First-principles data

CdAs2 [I4122], Fe substituting for As, 1 in 16
functional: SOGGA
total spin moment m$_{s}$ of the cell: 3 Bohr magnetons
maximum local spin moment: 2.503 Bohr magnetons

Al2Si2O7, (010) film, about 12 Å thick (on the ordered crystal's own axes), with In for the outermost Al
functional: DFT-HSE06
calculated minimum direct band gap: 4.346 eV

HfNbMn2 [P4/mmm]
functional: MVS
total magnetic moment per atom: 0.56 μ_B/atom

Ba$_{2}$Au$_{4}$SiGeS$_{4}$Se$_{4}$ [P2, no. 3]
functional: TASK
electron effective mass: 0.49 m_e

Zr3Ni4Si2 [P31m], neutral Ni vacancy (12-fold site), 27-atom cell
functional: DFT-r2SCAN
mean outward relaxation of the nearest neighbours around the defect: 0.005 angstrom
largest host-atom relaxation distance: 0.105 angstrom

VSe$_{2}$ (vanadium selenide) [P6$_{3}$/mmc, no. 194]
functional: HISS
maximum local spin moment: 1.763 Bohr magnetons

CsHO [Pnma, no. 62], (110) surface plane, slab thickness = 9.2 Å
functional: DFT-PBEsol
electron affinity: 0.84 eV

intermetallic Zr$_{4}$PtAg [P4/mmm, no. 123], (110) surface plane, slab thickness = 9.4 Å
functional: DFT-r2SCAN
density of states within about 0.2 eV of the Fermi energy: 1.013 states/eV per atom

HfZrNb$_{3}$MoN$_{6}$ [Amm2, no. 38]
functional: PET-OMAD-S (machine-learned potential)
B$_{0}$: 278 GPa

Pt$_{6}$ZnSb (platinum zinc antimonide) [Fm$\bar{3}$m, no. 225], neutral vacant Pt site (Va$_{Pt}$), pure-element reservoirs, 32-atom supercell
functional: vdW-DF2
remark: doubtful: it includes the strain energy of another functional's geometry
formation energy: -1.15 eV

BaCu$_{2}$InS$_{4}$ (barium copper indium sulfide) [I$\bar{4}$2m, no. 121], Al at the In position (Al$_{In}$), 1 out of 4
functional: HISS
density of states within about 0.4 eV of the Fermi energy: 0.281 states/eV per atom

HfTiN$_{2}$ (hafnium titanium nitride) [I4$_{1}$/amd, no. 141]
functional: DFT-PBEsol
average volume per atom: 10.4 Å3/atom

MoReS$_{3}$Te [Pm, no. 6], P at the S position (P$_{S}$) (site 1 of 3), doped with 8.33% phosphorus
functional: HISS+SOC
remark: doubtful: the cells may differ in a second way, such as a distortion that only some of them made, so their differences needn't come from the stated change
density of states within about 0.4 eV of the Fermi energy: 0.167 states/eV per atom

Cd$_{2}$Zn$_{2}$S$_{3}$Se [R3m, no. 160]
functional: r²SCAN+D4
calculated electronic band gap: 1.65 eV

KNaNb$_{2}$O$_{6}$ (potassium sodium niobium oxide) [P4/mmm, no. 123]
functional: DFT-HSE06
calculated electronic band gap: 2.92 eV

PtSnTe (platinum tin telluride) [Pca2$_{1}$, no. 29], (100) surface plane, slab thickness = 9.7 Å
functional: BEEF-vdW
remark: doubtful: it includes the strain energy of another functional's geometry
γ$_{surf}$: 0.77 J/m2

Sr$_{3}$CaO$_{4}$ (strontium calcium oxide) [Pm$\bar{3}$m, no. 221], H at the O position (H$_{O}$) (next to 2 Ca and 4 Sr), 1 out of 16
functional: DFT-r2SCAN
length of lattice vector a: 5.089 angstrom
average nearest-neighbor distance at the 6-coordinate dopant site: 2.648 angstrom
lattice volume change on a per-atom basis: 0.412 %

Ge$_{4}$SeTe$_{3}$ [Cm, no. 8], P at the Se position (P$_{Se}$), 1 out of 4
functional: BLYP
calculated width of the largest electronic gap close to E$_{F}$: 0.425 eV
calculated occupied-unoccupied gap: 0.000 eV

intermetallic Rh$_{3}$Pt [P4/mmm, no. 123], (110) surface plane, slab thickness = 7.6 Å
functional: r²SCAN+rVV10
work function φ: 5.37 eV

CaCoNiGe2 [I-4m2], (100) surface, 7.9 Å film
functional: DFT-PBEsol
work function φ: 4.05 eV

Cd2MnSbO6 [C2/m], Cu substituting for Cd, 1 in 8
functional: DFT-r2SCAN
remark: not the ground state; doubtful
substitution energy: 2.15 eV

BaMnWO$_{6}$ (barium manganese tungsten oxide) [P312, no. 149]
functional: DFT-HSE06
E$_{f}$: -2.30 eV per atom

KRhTe$_{2}$ (potassium rhodium telluride) [P$\bar{3}$m1, no. 164], (10$\bar{1}$0) surface plane, slab thickness = 14.1 Å
functional: PET-OMAD-S (machine-learned potential)
γ$_{surf}$: 0.44 J/m2

intermetallic Ti$_{2}$V$_{2}$Mn [I4/mmm, no. 139], (110) surface plane, slab thickness = 6.4 Å
functional: DFT-r2SCAN
remark: doubtful
calculated electronic band gap: 0.00 eV

Sc4SiSe3 [I4/mmm], neutral Si-on-Se antisite (site 2 of 2), 32-atom cell
functional: DFT-r2SCAN
density of states within about 0.4 eV of the Fermi energy: 0.339 states/eV per atom

RhCoCu2Al6 [P3m1], (11-20) face, 8.1 Å thin film
functional: vdW-DF
remark: doubtful: it includes the strain energy of another functional's geometry
γ$_{surf}$: 1.39 J/m2

HgTlInPbBr4 [Cm]
functional: DFT-PBEsol
remark: doubtful: two programs disagree under PBEsol
calculated electronic band gap: 1.09 eV

Ti5Ge2Sb [I4/mcm], neutral Ge vacancy, 32-atom cell
functional: DFT-r2SCAN
mean outward relaxation of the nearest neighbours around the defect: 0.010 angstrom
largest host-atom relaxation distance: 0.142 angstrom

Pd$_{3}$Te$_{2}$ (palladium telluride) [Ibam, no. 72], (010) surface plane, slab thickness = 21.9 Å
functional: DFT-r2SCAN
γ$_{surf}$: 0.40 J/m2

intermetallic Ti$_{5}$MnIr$_{6}$ [Immm, no. 71]
functional: DFT-PBEsol
length of lattice vector a: 4.082 angstrom
b-axis length: 6.946 angstrom
c-axis length: 12.11 angstrom

BaSi2 [P6/mmm], (10-11) surface, 11.6 Å film
functional: DFT-HSE06
remark: doubtful
density of states within about 0.2 eV of the Fermi energy: 0.346 states/eV per atom

Ga$_{4}$N$_{3}$As [Cm, no. 8], (010) surface plane, slab thickness = 5.0 Å
functional: HSEsol
calculated electronic band gap: 1.79 eV